Compound	Symmetry	Theory	Absorption of a small sphere in water (400 to 700 nm) [μm²/μm³]	Absorption of a small sphere in water (700 to 1350 nm) [μm²/μm³]
Zr$_{6}$As$_{2}$S	#12	DFT-r2SCAN	15	5.2
Ni$_{4}$CuAl$_{5}$	#123	DFT-r2SCAN	19	9.3
Mg$_{2}$NiAg	#123	DFT-r2SCAN	17	4.3
HfNb$_{2}$Pd$_{5}$Pt$_{4}$	#139	DFT-r2SCAN	7.4	3.6
V2MoMn	Fm-3m	DFT-r2SCAN	8.3	4.5
Ba$_{2}$AgGa$_{4}$Ge$_{3}$	#115	DFT-r2SCAN	13	4.7
CrPdAs	#189	DFT-r2SCAN	13	4.0
Ca4PtAu	C2/c	DFT-r2SCAN	51	5.8
NaEuPt$_{2}$P$_{2}$	#194	DFT-r2SCAN	28	8.3
MoB$_{3}$	#166	DFT-r2SCAN	7.5	4.5
Y$_{4}$GeTe$_{3}$	#139	r2SCAN+rVV10	16	15
SrCaMg$_{6}$	#38	DFT-r2SCAN	25	2.6
Pt$_{5}$AuZn$_{2}$	#55	DFT-r2SCAN	14	4.6
SrPd$_{2}$Sb	#62	DFT-r2SCAN	16	5.3
LaPd4Si2	P42/mnm	DFT-r2SCAN	19	5.6
Pd$_{8}$In$_{2}$Te	#123	DFT-r2SCAN	18	2.9